{"compound": "Lu3CuO6", "space_group": "P-1", "method": "HSE", "calculated band gap E_g [eV]": 2.02}